Simulation summary

We ran PBEsol on Sc replacing Zr (ScZr) (6-fold site) in Zr₁₀FeSb₅ (space group C2, no. 5) (1 in 20) (remark: doubtful) and found that its net spin moment of the cell is 3.107 μB.
When a neutral Cu interstitial in NaMgCuF6 (space group P312) (27-atom cell) is calculated with PBEsol, the net spin moment of the cell is 5 μB and the largest spin moment on one atom is 0.942 μB.
We ran MS1 on a neutral Ta-site vacancy (VTa) (next to 1 Ni and 3 Ru) in Ta₂RuNiSi₂ (space group R3m, no. 160) (24-atom cell) (remark: doubtful: the moment doesn't fit the electron count, so bands are partly filled on this k-mesh) and found that its net spin moment of the cell is 0.795 μB and its largest spin moment on one atom is 0.156 μB.
When Si replacing As (SiAs) in KDP-type H₆AsNO₄ (1 in 4) is calculated with r²SCAN+D3(BJ), the net spin moment of the cell is 1 μB.
We ran r2SCAN on Ta replacing Cd (TaCd) in wurtz-stannite Cu₂CdSiS₄ (1 in 4) and found that its net spin moment of the cell is 1 μB and its largest spin moment on one atom is 0.556 μB.
When a neutral Cu interstitial in SrGeF6 (space group R-3) (32-atom cell) is calculated with TASK, the net spin moment of the cell is 1 μB and the largest spin moment on one atom is 0.502 μB.
When Sb replacing Cd (SbCd) in K₂BaCd₂Te₄ (space group P1̄, no. 2) (1 in 6) is calculated with r2SCAN, the net spin moment of the cell is 1 μB and the largest spin moment on one atom is 0.366 μB.
When O replacing F (OF) (next to 1 Mn and 1 Ti) in Ti₂MnF₉ (space group P3̄m1, no. 164) (1 in 27) is calculated with r2SCAN, the net spin moment of the cell is 17 μB and the largest spin moment on one atom is 4.373 μB.
When Lu replacing La (LuLa) in LiLa₂FeO₆ (space group R3̄, no. 148) (25% Lu) is calculated with PBEsol (remark: not the ground state), the net spin moment of the cell is 6 μB and the largest spin moment on one atom is 2.231 μB.
We ran PBEsol on W replacing Y (WY) in thortveitite-type yttrium pyrosilicate (1 in 6) and found that its net spin moment of the cell is 3 μB and its largest spin moment on one atom is 1.635 μB.
When Pd replacing Mg (PdMg) in CaIrO3-type magnesium metasilicate (1 in 12) is calculated with PBEsol, the net spin moment of the cell is 2 μB and the largest spin moment on one atom is 1.184 μB.
We ran OFR2 on H replacing O (HO) (1-fold site) in tetragonal perovskite PTO (1 in 18) (remark: doubtful) and found that its net spin moment of the cell is 0.333 μB and its largest spin moment on one atom is 0.211 μB.
We ran WC on Re substituting for Ga in spinel ZnGa2O4 (space group Fd-3m) (25% Re) (remark: doubtful: the moment doesn't fit the electron count, so bands are partly filled on this k-mesh) and found that its net spin moment of the cell is 2.139 μB and its largest spin moment on one atom is 1.081 μB.
We ran r2SCAN on S replacing O (S_O) (site 3 of 3) in Hf₃VO₈ (space group C2/m, no. 12) (1 in 32) and found that its net spin moment of the cell is 4 μB and its largest spin moment on one atom is 0.878 μB.
When Ga substituting for Zn in Rb2ZnPo2 (space group Ibam) (1 in 6) is calculated with PBEsol (remark: doubtful: the moment doesn't fit the electron count, so bands are partly filled on this k-mesh), the net spin moment of the cell is 0.889 μB and the largest spin moment on one atom is 0.160 μB.
We ran HSE06 on Cu replacing Mg (CuMg) in SrMg₂N₂ (space group P4mm, no. 99) (25% Cu) and found that its net spin moment of the cell is 1 μB and its largest spin moment on one atom is 0.363 μB.
When Ga replacing Ge (GaGe) in BaB₂GeO₆ (space group R3̄, no. 148) (1 in 7) is calculated with optB88-vdW, the net spin moment of the cell is 0.989 μB and the largest spin moment on one atom is 0.067 μB.
We ran MS0 on Re substituting for Ta in KTaO3 (space group Pm-3m) (1 in 7) and found that its net spin moment of the cell is 2 μB and its largest spin moment on one atom is 1.325 μB.
When Cl replacing O (ClO) in ScOF (scandium oxyfluoride) (space group P4₁2₁2, no. 92) (12.5% Cl) is calculated with r²SCAN+D3(BJ)-ATM, the net spin moment of the cell is 1 μB and the largest spin moment on one atom is 0.296 μB.
When Ir substituting for Zn (site 5 of 8) in ZnS (space group P3m1) (1 in 24) is calculated with PBEsol, the net spin moment of the cell is 2.993 μB.
We ran HISS on Sr replacing Y (SrY) in pyrochlore Y₂Mo₂O₇ (1 in 8) and found that its net spin moment of the cell is 15 μB and its largest spin moment on one atom is 1.342 μB.
We ran LDA+U on Lu replacing Ba (LuBa) in scheelite-type barium tungstate (1 in 4) (remark: doubtful) and found that its net spin moment of the cell is 0.410 μB and its largest spin moment on one atom is 0.253 μB.
We ran PBEsol on a neutral Br vacancy in Cs2N3Br (space group P4/mbm) (24-atom cell) and found that its net spin moment of the cell is 1 μB and its largest spin moment on one atom is 0.014 μB.
We ran SOGGA on a neutral Ni-site vacancy (VNi) (site 4 of 4) in Ni₉In₂Sb (space group P4/mmm, no. 123) (48-atom cell) (remark: doubtful: the run may have ended in a false, metastable or unconverged electronic or spin state) and found that its net spin moment of the cell is 0.013 μB and its largest spin moment on one atom is 0.001 μB.
When a neutral Ge-on-Se antisite (site 1 of 4) in KLaGeSe4 (space group P21) (28-atom cell) is calculated with PBEsol, the net spin moment of the cell is 2 μB and the largest spin moment on one atom is 0.501 μB.
We ran LDA+U on Sn replacing Cr (SnCr) in KCrO₂ (potassium chromite) (space group C2/m, no. 12) (1 in 8) (remark: doubtful: the run may have ended in a false, metastable or unconverged electronic or spin state) and found that its net spin moment of the cell is 2 μB.
We ran r²SCAN+D3(BJ) on Nb substituting for V in SrVO3 (space group P21/m) (1 in 6) and found that its net spin moment of the cell is 6 μB and its largest spin moment on one atom is 1.022 μB.
When a neutral N self-interstitial (Nᵢ) in Ga₅AlN₄P₂ (space group R3, no. 146) (24-atom cell) is calculated with r2SCAN, the net spin moment of the cell is 1 μB and the largest spin moment on one atom is 0.374 μB.
When a neutral Sb-on-As antisite (SbAs) in UAsSb (space group P4/nmm, no. 129) (24-atom cell) is calculated with PBEsol (remark: doubtful), the net spin moment of the cell is 0.081 μB.
When Rh replacing Zn (RhZn) in wurtzite zinc(II) oxide (1 in 18) is calculated with optPBE-vdW, the net spin moment of the cell is 3.074 μB and the largest spin moment on one atom is 2.104 μB.
We ran HISS on a neutral Au-site vacancy (VAu) in BaGdAuSe₃ (space group Cmcm, no. 63) (36-atom cell) and found that its net spin moment of the cell is 41 μB and its largest spin moment on one atom is 7.023 μB.
When a neutral H interstitial (Hᵢ) in RbTl₃I₄ (space group Cmmm, no. 65) (32-atom cell) is calculated with PBEsol, the net spin moment of the cell is 1 μB.